Calculated properties

| formula | system | theory | remark | quadrupole coupling C_Q of ⁷¹Ga [MHz] | field-gradient asymmetry η |
|---|---|---|---|---|---|
| a-InGaZnO₄ obtained at a quenching rate of 270 K ps⁻¹ | Ga atom (bonded to 4 O; to 5 O without the defect; 3.90 Å from the defect) at an O vacancy (charge +2; the missing O was bonded to 1 In, 1 Ga and 1 Zn; nearest metals Zn at 1.7 Å, In at 2.1 Å, Ga at 2.9 Å, Zn at 3.2 Å and Zn at 3.5 Å) | r2SCAN meta-GGA | such values missed their lab check; a learned potential made the glass; includes a lasting rearrangement of the glass; the sign means little, as η is near 1 | 23.9 | 0.92 |